crystal, space group, system, functional, remark, result
RuNi3Si8, Pm-3m, +2.4% biaxial strain in the (001) plane, TPSS, -, DOS within ~0.4 eV of EF 0.247 states/eV per atom
RhTeS₂, No. 12, -, HSE06 hybrid DFT, without LO-TO splitting, highest-frequency Γ mode without LO–TO splitting 373 cm^-1
MoPt₂Cu, No. 123, -, PET-OMat-S (machine-learned potential), -, elastic stiffness c44 109.9 GPa; Poisson's ratio (Voigt–Reuss–Hill average) 0.303; longitudinal wave speed cL in a polycrystal 4.614 km/s; aggregate shear-wave velocity VS 2.453 km/s; Debye temperature ΘD from the average sound velocity 334.1 K
Mg₂Cd₂HgSeTe₄, No. 8, under biaxial strain of -2% in the (010) plane, SCAN+rVV10, -, atomic volume 31.9 Å³ per atom
ordered Zr₀.₅Ti₀.₅Se₃, No. 6, -, r2SCAN+rVV10, doubtful: it includes the strain energy of another functional's geometry, "energy of mixing ΔE_mix (reference states: ZrSe₃ and TiSe₃, both in space group P21/m) 12.08 meV/atom"
TaNb2N, Cmmm, on the lattice of TaCr2N, HSE06 hybrid DFT, -, DOS within ~0.2 eV of EF 0.436 states/eV per atom; mean carrier speed at the Fermi energy 5.616 10⁵ m/s
CaYRh₄, No. 216, -, r2SCAN meta-GGA, -, atomic volume 17.5 Å³ per atom
ScPdCu₃Ni, No. 160, -, PET-OMat-S (machine-learned potential), -, heat of formation -0.37 eV per atom